Simulation summary

According to r2SCAN+D4, Al2Te3 (space group R-3m) has a magnetization M of 0.00 μB/atom.

According to a hydrogen-like model (on r2SCAN+rVV10's band mass), Cl on O's site in Sr3SiO (space group Pnma) (remark: a hydrogen-like estimate) has a donor level below the CBM (HSE06) of 0.00 eV and a min(E_T − E_V, E_C − E_T) for the deepest defect level in HSE06 of 0.00 eV.

At the r2SCAN meta-GGA level, ScWO4 (space group P-1) shows an E_form of -2.89 eV/atom.

At the r2SCAN+rVV10 level, ordered ZnTe0.25Se0.75 (space group Pmm2) shows an E_form of -0.74 eV/atom.